{"compound": "ordered GeSe0.75S0.25", "space_group": "#2", "system": "B substituting for S (B_{S}), an ordered alloy", "method": "DD-RSH-CAM", "nearest-neighbour distance d_NN of B (neighbour: Se), charge +3 [angstrom]": 2.03, "magnitude of the B displacement from its lattice site for defect charge +3 [angstrom]": 1.97}